[r2SCAN meta-GGA] melt-quenched amorphous InGaZnO4 (quench rate 3 K/ps), O atom (bonded to 2 Ga and 1 Zn; 3.57 Å from the defect) at an O vacancy (charge 0; the missing O was bonded to 1 In, 1 Ga and 1 Zn; nearest metals Ga at 1.5 Å, Zn at 1.8 Å, In at 1.8 Å, In at 3.4 Å and Zn at 3.4 Å) (remark: not checked against measurements; a learned potential made the glass; with the core hole its sign may differ): initial-state ΔBE(O 1s) vs. the O mean in the defect-free film = -0.37 eV, O 1s binding energy shift without final-state effects, relative to the same atom in the absence of the defect = -0.06 eV